Calculated properties

RPBE on rescaled r²SCAN geometries run on single C atom inserted into amorphous TaN, in one cell, at the most stable site, with nearby atoms Ta 2.09, Ta 2.16, Ta 2.20, Ta 2.22, Ta 2.31, Ta 2.40 Å away, without zero-point energy (remark: not checked against measurements; a most stable site has a host atom moved to another place, and a lower one may have been missed; a learned potential made the glass) finished: dissolution energy at the most stable site, per atom, with diamond as reference = -0.95 eV
hybrid DFT (HSE06) run on wurtzite AlN, complex formed by a Ga-on-Al substitution and a Ti-on-Al substitution, charge 0, spin 1/2, about C1 symmetry, nucleus: Al with 4 N at 1.86 to 1.90 Å, 3.17 Å from the atom with the most spin (remark: the isotropic part lacks core polarization) finished: principal ²⁷Al hyperfine coupling of smallest magnitude = 13.4 MHz, ²⁷Al principal hyperfine constant A_ii (middle in magnitude) = 14.0 MHz, aluminum-27 A-tensor principal value with the largest magnitude = 17.2 MHz
ωB97M-V/SMD//B3LYP-D4 run on cleavage of Hf-O in Hf(OH)3-OAl(OH)2(H2O) (cluster model for doped/mixed HfO2) by H3PO4, in water, 3 further explicit waters, etchant at 1 mol/L, a path on which the metal first binds the new group (remark: this method missed its lab check; the metal has fewer neighbors than in many solids, so may react far more easily than its film; the metal may hold too few waters; ωB97M-V's barriers on metals are below measured ones; forms with a further bridge, which can be much lower, were left out) finished: activation free energy at 25 °C (largest rise from the reactants or any earlier minimum) = 41.7 kJ/mol, log10 of the Eyring rate constant per bond (s⁻¹) at 25 °C and 1 M etchant = 5.5
r²SCAN on HSE06 geometries run on HfO2 [No. 29], complex formed by an O interstitial and an O interstitial, charge -1, spin 1/2, about C1 symmetry, nucleus: Hf with 9 O at 2.03 to 2.85 Å, 2.08 Å from the atom with the most spin (remark: this charge is never the stable one; the electron may be partly the host's own) finished: atomic spin population (Voronoi partitioning) = -0.012 electrons
RPBE on r²SCAN geometries run on Si0.5Ge0.5(100) with OH bound to the Si and H bound to the Ge of every dimer, alternately on either side of the row, recoil ejection of Si(OH) from the surface, kick along the outward normal to the group Si(OH) as a whole, which has 2 Si-Si and 1 Si-Ge bonds to the surface and whose Si lies 2.18 Å below the highest atom, 1.22 nm² cell at 0 K (remark: not checked against measurements) finished: E_removal (neutral Si(OH) to infinite separation, unrelaxed) = 5.32 eV
PBEsol on HSE06 geometries run on zincblende GaP [No. 216], complex formed by a vacant P site and H in an interstitial position, charge +1, spin 1/2, about Cs symmetry, nucleus: Ga with 4 P at 2.36 Å, 3.86 Å from the atom with the most spin (remark: this charge is never the stable one) finished: atomic spin population (Voronoi partitioning) = 0.020 electrons
r²SCAN ΔSCF on r²SCAN+rVV10 geometries run on (0001) surface of β-Si3N4 with NH2 and NH coverages of 6.0 and 6.0 nm⁻², C atom (in a molecule with no bond to the surface; bonded to 3 H and C; one of 9 alike) of intact adsorbed Ta(NtBu)(NEt2)3, coverage 0.67 per nm² (remark: not checked against measurements) finished: core-level C 1s binding-energy shift (relative to C bonded to 3 H and C in gaseous Ta(NtBu)(NEt2)3, a mean over 9 such atoms) = -0.79 eV, initial-state part of the C 1s shift (relative to C bonded to 3 H and C in gaseous Ta(NtBu)(NEt2)3, a mean over 9 such atoms) = 0.06 eV, final-state (screening) part of the C 1s shift (relative to C bonded to 3 H and C in gaseous Ta(NtBu)(NEt2)3, a mean over 9 such atoms) = -0.85 eV
r²SCAN+rVV10 run on a-HfSiO4, reaction Si-O + HCl → Si-Cl + H-O of one molecule with one Si-O bond, at one 1.65 Å bond picked as typical, with the attacked Si bonded to 4 O, and the leaving O to 1 Si and 2 Hf at angles of 125° and 137° to the bond (remark: not checked against measurements; a learned potential made the glass; the search is unsure in glasses with a metal) finished: energy of the molecular precursor state relative to the gas-phase molecule plus the empty glass = 0.98 eV
G0W0@ωB97X-D3(BJ)//ωB97X-D3(BJ) run on gaseous TiCl2(OEt), name: dichloro(ethoxo)titanium (remark: not checked against measurements) finished: ionization energy of occupied level 1, counted from the highest, degenerate levels grouped = 8.7 eV, ionization energy of occupied level 2, counted from the highest, degenerate levels grouped = 11.2 eV, ionization energy of occupied level 3, counted from the highest, degenerate levels grouped = 11.8 eV, ionization energy of occupied level 4, counted from the highest, degenerate levels grouped = 11.9 eV, ionization energy of occupied level 5, counted from the highest, degenerate levels grouped = 11.9 eV, ionization energy of occupied level 6, counted from the highest, degenerate levels grouped = 12.0 eV
r²SCAN+rVV10 run on (0001) surface of hexagonal La2O3, initially bare, after adsorbing 11.6 HBr per square nanometre, 1.20 nm² cell (remark: a rebuilt layer, which a real surface needn't reach; from a provisional projection) finished: mean pre-modification ICOHP of the unbroken back bonds to O for a lifted surface La atom that binds 2 added Br = -3.43 eV, mean ICOHP after surface treatment for the intact lanthanum–oxygen back bonds of a lifted surface La attached to 2 added Br = -3.19 eV
hybrid DFT (HSE06) run on rutile GeO2 [P42/mnm], N on O's site next to N on O's site, charge 0, spin 1, about C2h symmetry, nucleus: O with 3 Ge at 1.88 to 1.91 Å, 2.68 Å from the atom with the most spin, mean of 4 alike finished: principal component of A(¹⁷O) with the smallest absolute value = -1.19 MHz, ¹⁷O principal hyperfine coupling constant (middle by magnitude) = -2.59 MHz, ¹⁷O A-tensor eigenvalue of largest magnitude = -9.02 MHz, core-polarization contribution to the ¹⁷O isotropic hyperfine coupling constant = 2.11 MHz
HSE06-D3(BJ)//r²SCAN+rVV10 run on Si(100)-(2×1), with one H on each dimer atom, reaction Si-H* + InCl3 → Si-InCl2* + HCl (ligand exchange on a hydrogen-ended surface), 1.18 nm² cell (remark: not checked against measurements) finished: E(pre-reaction complex) − E(surface) − E(gas-phase reactant) = -0.90 eV